First-principles data

crystal	symmetry	case	method	remark	result
Ti interstitial in a-Ta₂N	-	optimized from starting points in the largest free-volume pockets, avg. over sites	RPBE on r²SCAN geometries	not checked against measurements; a learned potential made the glass; the glass settled further at some sites	solution energy with respect to elemental bulk Ti -0.67 eV
chlorine interstitial defect in amorphous In-Ga-Zn oxide of metal composition In:Ga:Zn = 2:3:1	-	site where the -1 charge state is a chloride anion, Cl coordinated to three In atoms at 2.48, 2.70 and 2.76 Å, EF at the conduction band edge, with respect to 1/2 Cl₂	r2SCAN	a learned potential made the glass; not checked against measurements; one site in one model	defect formation energy, q = -1 -0.73 eV
[Ni(C₅H₇O₂)(H₂O)₄]⁺ cation in water	-	octahedral, triplet, ligand bound by 2 carbonyl O; ligand, in any protonation state: acetylacetonate	ωB97M-V/SMD//B3LYP-D4 with no outer waters	-	Wiberg bond order from Ni to the ligand's carbonyl O 0.22; lowest Ni–OH2 Wiberg bond index 0.14; WBI_max(Ni–OH₂) 0.15
amorphous 10:1:1 indium-gallium-zinc oxide	-	Zn atom (neighbours O at 1.95, 1.98, 2.00 and 2.08 Å; H at 1.75 Å; nearest metal In at 3.07 Å; 1.75 Å from the defect) at interstitial H (charge 0; as H on metal; nearest metals Zn at 1.7 Å, In at 2.2 Å, In at 2.8 Å, In at 3.0 Å and Ga at 3.2 Å)	HSE06 on r²SCAN geometries	a learned potential made the glass; the structure isn't a minimum in HSE06; the isotropic part lacks core polarization; this form is never the stable one in HSE06	isotropic part of the ⁶⁷Zn hyperfine interaction -36.7 MHz; ⁶⁷Zn HFC tensor principal value of least magnitude -21.1 MHz; principal ⁶⁷Zn HFCC (middle in magnitude) -37.5 MHz; largest-magnitude ⁶⁷Zn A-tensor principal component -51.5 MHz
CH3CHNCH3 adsorbed on Al/Ni-terminated NiAl(110)	-	-	detailed balance with unit sticking on optB88-vdW//rev-vdW-DF2	the same calculation in rev-vdW-DF2 missed its lab check on binding energies	log10(kd/s⁻¹) for desorption at 200 °C 6.0; log10(kd/s⁻¹) for desorption at 300 °C 7.7; log10(kd/s⁻¹) for desorption at 400 °C 8.9
surface reaction CH₂CHCH* → CHCHCH* + H* on the Ni-terminated δ-Ni₂Si(100) surface (axes b < a < c)	-	-	RPBE//rev-vdW-DF2	-	activation energy from the adsorbed reactant 0.66 eV
polar Pca2₁ phase of Hf₀.₅Zr₀.₅O₂ with 6.25 cat.% Gd and compensating vacancies on 1.56% of O sites	-	(001) film, 0% biaxial strain, Hf₁₅Zr₁₅Gd₂O₆₃ SQS cell, homogeneous polarization switching via the tetragonal phase	LDA	not checked against measurements	polarisation switching barrier 41.8 meV per formula unit; relative energy of the reversed state (initial state = 0, dopants not redistributed) 19.2 meV per formula unit; half the switched polarization along c 50.8 μC cm⁻²
SiO₂/Si(110) (model 2)	-	Si atom (bonded to 3 Si at 2.36 to 2.39 Å; 0.0 Å from the defect's centre; 1.2 Å into the Si from the interface) at a Si dangling bond (backed by three Si, a centre of the Pb family) (charge 0; spin moment 1 μB; 1.2 Å into the Si from the interface) in a stack	HSE06	one small model of the interface	IAO atomic charge of silicon in the electronic ground state -0.11 e
near-interface Al_Ga with added H in a-SiO₂/a-InGaZnO₄ (model 2)	-	d_int = 4.1 Å (in a-InGaZnO₄, from interface #1)	HISS	one site in one model; shallow levels aren't counted	stable charge state q for any EF in the a-InGaZnO₄ gap 1 e
4-layer WSe₂ with AbA BcB CaC AbA stacking	-	registry given bottom first, anions in caps	optB86b-vdW	not checked against measurements	perpendicular separation of neighbouring atomic planes across the gap between layers 1 and 2 from the bottom 3.197 angstrom; perpendicular separation of neighbouring atomic planes across the gap between layers 2 and 3 from the bottom 3.198 angstrom; perpendicular separation of neighbouring atomic planes across the gap between layers 3 and 4 from the bottom 3.198 angstrom
the gas-phase reaction WCl5 + NH3 → WCl4(NH2) + HCl	-	-	ωB97M(2)//PBE0-D3(BJ)	not checked against measurements; spin-orbit coupling is treated only roughly	reaction enthalpy at 298 K -21.3 kJ mol⁻¹
InGaZnO4	P2/m	Al on Zn's site next to Mg on Zn's site, Ga and Zn ordered in rows, charge +1, atom: Mg with 5 O at 1.96 to 2.19 Å, part of the defect	HSE06 ΔSCF on r²SCAN geometries	such values missed their lab check, which had only other elements; the frozen core may make Mg's shifts 10 to 20% too large	Mg 2p core-level binding energy shift relative to substitutional Mg on the Zn site in charge state 0 0.40 eV
freestanding (001)-oriented brookite (Pbca) TiO₂ film 4 cation layers thick	-	indices based on a 9.2 × 5.4 × 5.1 Å unit cell, bare surfaces	r²SCAN on r²SCAN+rVV10 geometries	not checked against measurements	surface formation energy (mean of both faces) 1.18 J m⁻²; abs(E_vac(top face) − E_vac(bottom face)) 0.00 eV
model native CuO_x surface (Cu₂O(100), 5.6 bridge-bonded OH per nm²) relative to an amorphous SiO₂ surface (4.1 OH per nm²)	-	initial uptake of bis(cyclopentadienyl)dihydridomolybdenum with no inhibitor, P_prec = 10 Pa	transition-state theory on r²SCAN+rVV10 (no better than guessing on published processes)	this method missed its lab check on sticking probabilities; first steps on ideal surfaces, not a film's selectivity; one patch of a glass that a learned potential made; the limits are for a further step that takes 1 s or no time; the slab has a lower form; this approach missed its lab check on selectivity; uptake on SiO2 may be too high; uptake on oxidised Cu may be too low	lower bound on log10 of the oxidized Cu:SiO₂ uptake-rate ratio at 150 °C -12.2; lower bound on log10 of the oxidized Cu:SiO₂ uptake-rate ratio at 250 °C -6.2; lower bound on log10 of the oxidized Cu:SiO₂ uptake-rate ratio at 350 °C -4.8; upper limit of log10 of the uptake rate on oxidised Cu over that on SiO₂ at 150 °C -4.7; upper limit of log10 of the uptake rate on oxidised Cu over that on SiO₂ at 250 °C -4.0; upper limit of log10 of the uptake rate on oxidised Cu over that on SiO₂ at 350 °C -3.4
O vacancy in amorphous In–Ga–Zn–O with a cation ratio In:Ga:Zn of 5:1:6	-	-	HSE06 (relaxed in HSE06)	a learned potential made the glass; not checked against measurements; the RPA puts such levels lower in energy; leaves out sites that trap nothing; some of its traps are shallow in r2SCAN, and may ionise in a larger cell	site-to-site variation (standard deviation) of the +2/0 defect level 0.34 eV; σ[ε(+2/0)] over sites, any downhill hops included for each charge state 0.35 eV; σ_sites of the +2/0 transition level, both charges at a single site 0.30 eV
clean Ge(001) 2×1	-	reaction Si3H8(g) → SiH(SiH3)2* + H* (dissociative adsorption) at neighbouring atoms of two dimers in one row (bare Ge and bare Ge), 2.56 nm² surface cell	HSE06-D3(BJ)//r²SCAN+rVV10	not checked against measurements	adsorption energy of the reactant before it reacts (negative values mean binding) -1.07 eV; ΔE_rxn from the separated reactants to the product -1.95 eV